At the PBEsol level, perovskite SrTiO3 with 4 Ca for Sr in 8 formula units (one quasi-random cell, (001) film at +1% biaxial strain, space group Pm, pseudocubic axes a ≤ b) (remark: not checked against measurements; the perovskite cell's tilts and polarity may come from its cation order; for one orientation of the dopants; the cell is polar, so this may be a frozen ferroelectric's response; omits the quantum motion that keeps real SrTiO3 non-polar; includes local shifts around the defects) shows an ionic contribution to the polarization based on formal charges of 31.8 μC/cm².